| Crystal | Theory | F_vib(50 K) [meV atom⁻¹] | F_vib(100 K) [meV atom⁻¹] | F_vib(200 K) [meV atom⁻¹] | F_vib(298 K) [meV atom⁻¹] | F_vib(600 K) [meV atom⁻¹] | F_vib(1000 K) [meV atom⁻¹] |
|---|---|---|---|---|---|---|---|
| ABW-type LiZnPO4·H2O | DFT-r2SCAN | 130 | 129 | 121 | 107 | 35 | -108 |